DFT results

When ordered Mg₀.₅Cd₀.₅SiAs₂ (I-4) is calculated with r2SCAN, the elastic modulus c11 is 105 GPa, the elastic modulus c12 is 48.3 GPa, the elastic modulus c13 is 54.5 GPa, the elastic modulus c33 is 83.6 GPa, the elastic modulus c44 is 46.8 GPa and the elastic modulus c66 is 40.8 GPa.

We ran r2SCAN on BaSrMg2F8 (I-4) and found that its elastic modulus c11 is 91.0 GPa, its elastic modulus c12 is 58.3 GPa, its elastic modulus c13 is 42.7 GPa, its elastic modulus c33 is 82.2 GPa, its elastic modulus c44 is 19.2 GPa and its elastic modulus c66 is 22.9 GPa.

When SrGeOS₂ (P2₁2₁2₁) is calculated with r2SCAN, the elastic modulus c11 is 41.9 GPa, the elastic modulus c12 is 21.3 GPa, the elastic modulus c13 is 17.4 GPa, the elastic modulus c22 is 79.4 GPa, the elastic modulus c23 is 22.2 GPa and the elastic modulus c33 is 45.6 GPa.

When BaBeSiO₄ (Cm) is calculated with r2SCAN, the elastic modulus c44 is 30.1 GPa, the elastic modulus c55 is 54.9 GPa, the elastic modulus c66 is 16.8 GPa, the elastic modulus c15 is 8.4 GPa, the elastic modulus c25 is 18.0 GPa and the elastic modulus c35 is 14.9 GPa.

When La₅GaSe₈ (I-4) is calculated with r2SCAN+rVV10 and r2SCAN, the elastic modulus c11 is 118 GPa, the elastic modulus c12 is 31.2 GPa, the elastic modulus c13 is 36.6 GPa, the elastic modulus c33 is 124 GPa, the elastic modulus c44 is 24.8 GPa and the elastic modulus c66 is 23.0 GPa.

When P₂TeSe₆ (R3) is calculated with r2SCAN+rVV10 and r2SCAN, the elastic modulus c11 is 55.8 GPa, the elastic modulus c12 is 20.4 GPa, the elastic modulus c13 is 5.8 GPa, the elastic modulus c33 is 25.5 GPa, the elastic modulus c44 is 7.8 GPa and the elastic modulus c14 is -0.5 GPa.

We ran r2SCAN on Sr₂ScGaS₅ (Cmc2₁) and found that its elastic modulus c11 is 124 GPa, its elastic modulus c12 is 28.2 GPa, its elastic modulus c13 is 31.1 GPa, its elastic modulus c22 is 72.7 GPa, its elastic modulus c23 is 41.3 GPa and its elastic modulus c33 is 74.3 GPa.

We ran r2SCAN on BaCa₂Y₆O₁₂ (P-6) and found that its elastic modulus c11 is 206 GPa, its elastic modulus c12 is 73.6 GPa, its elastic modulus c13 is 78.6 GPa, its elastic modulus c33 is 285 GPa and its elastic modulus c44 is 56.1 GPa.

When SrCuIrO₆ (C2) is calculated with r2SCAN and HSE06, the elastic modulus c44 is 27.6 GPa, the elastic modulus c55 is 38.0 GPa, the elastic modulus c66 is 33.9 GPa, the elastic modulus c15 is 13.0 GPa, the elastic modulus c25 is -20.6 GPa and the elastic modulus c35 is 2.1 GPa.

When CuGa₃As₂Te₂ (P-4m2) is calculated with r2SCAN+rVV10 and r2SCAN, the elastic modulus c11 is 121 GPa, the elastic modulus c12 is 26.9 GPa, the elastic modulus c13 is 49.6 GPa, the elastic modulus c33 is 99.0 GPa, the elastic modulus c44 is 45.6 GPa and the elastic modulus c66 is 24.4 GPa.

We ran r2SCAN+rVV10 and r2SCAN on Zn₂GeTe₄ (I-42m) and found that its elastic modulus c11 is 51.9 GPa, its elastic modulus c12 is 18.8 GPa, its elastic modulus c13 is 30.1 GPa, its elastic modulus c33 is 53.2 GPa, its elastic modulus c44 is 30.7 GPa and its elastic modulus c66 is 22.5 GPa.

We ran r2SCAN on CaBiO₃ (R3) and found that its elastic modulus c15 is 3.4 GPa.

We ran r2SCAN+rVV10 and r2SCAN on Mg4ZnSe5 (R3m) and found that its elastic modulus c11 is 84.3 GPa, its elastic modulus c12 is 40.2 GPa, its elastic modulus c13 is 35.1 GPa, its elastic modulus c33 is 92.3 GPa, its elastic modulus c44 is 15.5 GPa and its elastic modulus c14 is -7.6 GPa.

We ran r2SCAN on ordered Mg₀.₅Hg₀.₅S (R3m) and found that its elastic modulus c11 is 88.4 GPa, its elastic modulus c12 is 48.4 GPa, its elastic modulus c13 is 41.1 GPa, its elastic modulus c33 is 91.7 GPa, its elastic modulus c44 is 14.8 GPa and its elastic modulus c14 is -7.7 GPa.

We ran r2SCAN+rVV10 and HSE06 on K₆MnTe₄ (P6₃mc) and found that its elastic modulus c11 is 33.4 GPa, its elastic modulus c12 is 14.4 GPa, its elastic modulus c13 is 13.1 GPa, its elastic modulus c33 is 17.5 GPa and its elastic modulus c44 is 9.0 GPa.

We ran r2SCAN and HSE06 on AgFeS2 (I-42d) and found that its elastic modulus c11 is 86.1 GPa, its elastic modulus c12 is 61.2 GPa, its elastic modulus c13 is 58.1 GPa, its elastic modulus c33 is 75.3 GPa, its elastic modulus c44 is 19.3 GPa and its elastic modulus c66 is 21.6 GPa.

We ran r2SCAN on inverse spinel MgGa₂O₄ (P4₁22) and found that its elastic modulus c11 is 351 GPa, its elastic modulus c12 is 92.0 GPa, its elastic modulus c13 is 152 GPa, its elastic modulus c33 is 290 GPa, its elastic modulus c44 is 130 GPa and its elastic modulus c66 is 70.1 GPa.

When Cu₂GaBSe₄ (I-4) is calculated with r2SCAN, the elastic modulus c16 is -1.1 GPa.

We ran r2SCAN on Cu₂BeSiSe₄ (I-42m) and found that its elastic modulus c11 is 107 GPa, its elastic modulus c12 is 60.3 GPa, its elastic modulus c13 is 60.0 GPa, its elastic modulus c33 is 112 GPa, its elastic modulus c44 is 47.7 GPa and its elastic modulus c66 is 48.9 GPa.

When Zn₃GeTe₂F₆ (C2) is calculated with r2SCAN, the elastic modulus c44 is 30.5 GPa, the elastic modulus c55 is 20.7 GPa, the elastic modulus c66 is 21.3 GPa, the elastic modulus c15 is 17.3 GPa, the elastic modulus c25 is 3.0 GPa and the elastic modulus c35 is 5.0 GPa.

When ordered Cd₀.₅Zn₀.₅GeP₂ (I-4) is calculated with r2SCAN, the elastic modulus c16 is 0.0 GPa.

We ran PBEsol+U on ordered Sr₀.₅Ca₀.₅VO₃ (Pmc2₁) and found that its elastic modulus c44 is 109 GPa, its elastic modulus c55 is 104 GPa and its elastic modulus c66 is 84.7 GPa.

We ran r2SCAN+U and HSE06 on MgMn₃CrO₈ (Cm) and found that its elastic modulus c46 is 15.9 GPa.

We ran r2SCAN+U and HSE06 on NiV3O8 (C2) and found that its elastic modulus c11 is 23.6 GPa, its elastic modulus c12 is -0.3 GPa, its elastic modulus c13 is -5.6 GPa, its elastic modulus c22 is 8.7 GPa, its elastic modulus c23 is -3.6 GPa and its elastic modulus c33 is 9.6 GPa.